## dimethylamine (DMA) on clean Cu(110), coverage 0.93 per nm², intact
vdW-DF2 results
shortest interfacial N-Cu bond, adsorbate N to substrate Cu: 2.16 Å